First-principles data

1. orthorhombic ordered CrAs0.75P0.25 [Pmm2]: r²SCAN energy of formation -0.44 eV/atom
2. La2SnAs [Cmcm]: r2SCAN+rVV10 energy of formation -1.37 eV/atom
3. PdSc3O6 [R-3]: r²SCAN energy of formation -2.96 eV/atom
4. C6H12Cl6N8O2P6 [P-1]: r2SCAN+rVV10 energy of formation -0.50 eV/atom
5. monoclinic LaPdAu3 [P2_1/m]: r²SCAN energy of formation -0.63 eV/atom
6. tetragonal La2Pd2Au [P4/mbm]: r²SCAN energy of formation -0.87 eV/atom
7. cubic Rb4LiZn3F12 [Im-3m]: r²SCAN energy of formation -2.75 eV/atom
8. cubic MnFeNiSn [F-43m]: r²SCAN energy of formation -0.05 eV/atom
9. cubic Ra2SmReO6 [Fm-3m]: r²SCAN energy of formation -2.81 eV/atom
10. orthorhombic CaAg3Zn2 [Cmcm]: r²SCAN energy of formation -0.18 eV/atom
11. monoclinic Na3HgAs [P2_1/m]: r2SCAN+rVV10 energy of formation -0.39 eV/atom
12. cubic Ra2PtThO6 [Fm-3m]: r²SCAN energy of formation -2.66 eV/atom
13. monoclinic C6H8Mn3O10P2 [P2_1/c]: r2SCAN+rVV10 energy of formation -1.20 eV/atom
14. rhombohedral Zr4RhIr2 [R-3m]: r²SCAN energy of formation -0.80 eV/atom
15. monoclinic Ca2Pd3O8 [C2/m]: r²SCAN energy of formation -1.43 eV/atom
16. orthorhombic Ba2CuSi3 [Fmmm]: r²SCAN energy of formation -0.50 eV/atom